DFT-PBEsol run on chromium diselenide, 2D form (remark: not the ground state) finished: density of states within about 0.2 eV of the Fermi level = 0.840 states/eV per atom, spin polarisation near the Fermi level = 88.11 %, largest spin moment on one atom = 2.276 μB